revTPSS gives rhombohedral NbV3Ta2 [R-3m] a DOS near EF (about ±0.2 eV) of 1.173 states/eV per atom.

optB88-vdW gives orthorhombic SnSi2 [Imma] a DOS near EF (about ±0.2 eV) of 0.103 states/eV per atom.

MS1 gives orthorhombic CuNiLa2 [Amm2] a DOS near EF (about ±0.2 eV) of 0.914 states/eV per atom and a ⟨vF⟩ of 3.323 10⁵ m/s.

BLYP gives RuIr7 [Fm-3m] a DOS near EF (about ±0.2 eV) of 1.029 states/eV per atom, a G_VRH of 181.3 GPa, a Young's modulus (Voigt–Reuss–Hill average) of 450.4 GPa, a single-crystal elastic constant C11 of 490.4 GPa, a single-crystal elastic constant C12 of 191.7 GPa and a single-crystal elastic constant C44 of 206.3 GPa.

LDA (VWN) predicts that orthorhombic Mo4W3Ta [Pmmm] (in the unit cell of TaNb3Mo4) has a DOS near EF (about ±0.2 eV) of 0.551 states/eV per atom.

DFT-r2SCAN gives hexagonal Al6PdGe2 [P-62m] a DOS near EF (about ±0.2 eV) of 0.282 states/eV per atom.

DFT-r2SCAN predicts that rhombohedral TiYN2 [R-3m] has a DOS near EF (about ±0.2 eV) of 0.324 states/eV per atom and a ⟨vF⟩ of 5.816 10⁵ m/s.

DFT-HSE06 gives MgInF6 [Fm-3m] a DOS near EF (about ±0.2 eV) of 0.986 states/eV per atom, a G_VRH of 20.11 GPa, a Young's modulus (Voigt–Reuss–Hill average) of 55.10 GPa, a single-crystal elastic constant C11 of 156.5 GPa, a single-crystal elastic constant C12 of 27.80 GPa and a single-crystal elastic constant C44 of 6.71 GPa.

DFT (LDA) gives tetragonal NiCuRu2 [P4mm] a DOS near EF (about ±0.2 eV) of 1.119 states/eV per atom and a ⟨vF⟩ of 3.411 10⁵ m/s.

r2SCAN+SOC predicts that tetragonal ZnPt2TiLa [I-4m2] (+1.5% equibiaxial strain in (100)) has a DOS near EF (about ±0.2 eV) of 0.921 states/eV per atom.

DFT-r2SCAN gives cubic IrMo7 [Pm-3] (in the unit cell of Ta7Ir) (remark: doubtful) a DOS near EF (about ±0.2 eV) of 0.810 states/eV per atom.

DFT-PBEsol gives trigonal Pd2Cu2Co [P3m1] (16 GPa) a DOS near EF (about ±0.2 eV) of 1.234 states/eV per atom, a spin polarization near the Fermi level of -81.00 % and a largest atomic spin magnetic moment of 1.821 Bohr magnetons.